[IrCl(H₂O)₅]2+ cation in aqueous media, octahedral coordination, spin singlet / B3LYP-D4/C-PCM with 12 explicit outer waters / mean bond length from Ir to Cl 2.360 Å / mean bond length from Ir to water 2.075 Å / number of hydrogen bonds donated to the outer waters 10 / number of hydrogen bonds accepted from the outer waters 4